Simulation summary

formula  symmetry  theory  formation enthalpy [eV per atom]  measured
cubic Cs₂AgGaF₆  Fm3̄m  WC  -2.41  -
monoclinic InGaO₃  -  MACE-MPA-0 (machine-learned potential)  -1.89  -
zinc-blende gallium monophosphide  -  PET-OMat-S+D3(BJ) (machine-learned potential)  -0.40  formation enthalpy -24 kcal/mol (298 K)
L12 LaPd₃  Pm3̄m  DFT (PBE)  -0.79  -